Crystal	Case	Method	Remark	Core-level Xe 3d5/2 binding energy (from the vacuum level of the adsorbate-free surface, calibrated to one measured line) [eV]
pristine AlN (10$\bar{1}$0) facet	Xe atom (bonded to Al of the surface) of reacted XeF2 (split into Xe (on Al) and 2 × F (on Al)), coverage 1.08 × 10¹⁴ cm⁻²	r2SCAN ΔSCF on r2SCAN+rVV10 geometries	its lab check passed, but had no case like this; other products may be lower	675.62
hydroxylated anatase TiO2(001), with 4.7 terminal OH per nm²	Xe atom (bonded to 2 F) of intact adsorbed XeF2, coverage 0.78 per nm²	HSE06 ΔSCF on r2SCAN+rVV10 geometries	its lab check passed, but had no case like this; the real surface's full reconstruction is left out; at best metastable, as a reacted form is lower; less sure, as electrons probably drifted into a level that the hole pulls down	678.55